With PBE0-D3(BJ)/SMD//B3LYP-D4, we obtain for the Ge(GeH3)(OH)2-GeH3 + NH3 reaction in water (Ge-Ge cleavage, Ge cluster model) (1 M etchant, +3 explicit H2O, direct reaction, no adduct formed) (remark: this method missed its lab check; ωB97M-V's barriers for Ge and SiGe are far above those from measured etch rates) a free energy of activation ΔG_act (25 °C, max. rise from reactants or any prior minimum) of 122.7 kJ mol⁻¹ and a common logarithm of the transition-state theory (TST) rate per bond per second in 1 molar etchant at 25 °C of -8.7.